When ZrO₂:Ti (Pca2₁, Ti on 6.25% of cation sites) (film constrained in plane to the (111) net of the polar phase, biaxially strained by +3%, own lowest-energy orientation, alloy modeled by one Zr₃₀Ti₂O₆₄ SQS) is calculated with HSE06 on r2SCAN+rVV10 geometries (remark: not checked against measurements; the best-oriented polar phase is strongly distorted), the calculated Eg (counting any defect levels) is 4.76 eV.
When a 5-atom Mo cluster on bare TiC(100) (lowest form found, unreacted with the surface) is calculated with RPBE (remark: the same calculation in r2SCAN+rVV10 missed its lab check; rests on an intact structure that is metastable against reacting with the surface), the splitting energy into 3-atom + 2-atom adsorbed clusters is 2.31 eV.
When the reaction C4H9S* + H2O → BuSH + OH* at a full inhibitor layer of butanethiol (bound by BuSH → C4H9S* + ½ H2; 6.1 per nm²) on bare Cu(111) surface (1.48 nm² periodic slab, gas held at 10 Pa) is calculated with transition-state theory on r2SCAN+rVV10 (remark: this method missed its lab check on layers' densities and losses), the Arrhenius-form activation energy for release of the gaseous product from the surface at 250 °C is 0.77 eV, the log10 A (s⁻¹) for desorption of the gaseous product at 250 °C is 19.0 and the log10 of the desorption rate constant of the gaseous product in s⁻¹ at 250 °C is 11.5.
We ran ωB97M(2)//PBE0-D3(BJ) on the gas-phase reaction Ti(OMe)3(OSiMe3) → Ti(OMe)3 + OSiMe3 (remark: not checked against measurements) and found that its bond strength as the dissociation enthalpy at T = 298 K is 473.4 kJ mol⁻¹.
When a vacancy of Zr in monoclinic ZrO2 (P21/c) (in its lowest form at each charge) is calculated with DD-r2SCAN (remark: not checked against measurements), the defect relaxation volume in charge state -4 at EF = E_VBM is 10.1 Å3, the Ω_rel for q = -4 with EF at the conduction-band minimum is 8.9 Å3, the slope of defect formation energy vs. (001) biaxial tensile strain, charge state -4, Fermi level at VBM is -291 meV/% and the linear coefficient of E_f(ε) for uniaxial stress in the [100] direction, ε > 0 in tension, charge state -4, εF at the VBM is -192 meV/%.
We ran ωB97M-V//ωB97X-D3(BJ) on the gas-phase dissociative ionization e⁻ + InH(NEt2) → In(NEt2)⁺ + H + 2 e⁻ (remark: not checked against measurements) and found that its thermochemical reaction threshold ΔE(0 K) is 7.81 eV.
We ran PBE0-D3(BJ)//ωB97X-D3(BJ) on the reactant-side complex (gas-phase oxidative addition, Ru(CO)₄ + NH₃ → RuH(NH₂)(CO)₄) (spin singlet) (remark: not checked against measurements) and found that its enthalpy minus the summed enthalpies of the isolated reactants, all at 298 K is -93.1 kJ mol⁻¹.
When a Fe–Al defect pair (Feᵢ–Al_{Si}) in Si (charge +1, spin 2, about Cs symmetry, nucleus: Fe with 1 Al at 2.45 Å and 9 Si at 2.47 to 2.90 Å, part of the defect and with the most spin) is calculated with DFT-HSE06, the atomic spin population (Voronoi partitioning) is 3.160 electrons, the atomic s spin population ρs (PAW sphere) is 0.018 electrons, the site-projected net spin of p character (PAW sphere) is 0.016 electrons and the Nd↑ − Nd↓ in the atom's PAW sphere is 3.115 electrons.